formula & space group & system & theory & remark & Se 3d binding-energy shift from the defect-free crystal in the initial-state approximation (average of 3 atoms 2.7 Å from the defect center) [eV] & Zn 2p binding-energy shift from the defect-free crystal in the initial-state approximation (average of 3 atoms 2.9 Å from the defect center) [eV] & Se 3d binding-energy shift from the defect-free crystal in the initial-state approximation (average of 3 atoms 3.5 Å from the defect center) [eV] & initial-state chemical shift of the selenium 3d binding energy for one atom 3.7 Å from the centre of the defect, referenced to the perfect lattice [eV] & Zn 2p binding-energy shift from the defect-free crystal in the initial-state approximation (average of 4 atoms 4.4 Å from the defect center) [eV] & Se 3d binding-energy shift from the defect-free crystal in the initial-state approximation (average of 2 atoms 4.7 Å from the defect center) [eV] \\
\hline
zinc-blende ZnSe & F-43m & In on Zn's site next to interstitial H, charge 0 & r2SCAN meta-GGA & such values missed their lab check, which had only other elements & -0.01 & -0.11 & -0.04 & 0.05 & 0.04 & 0.06 \\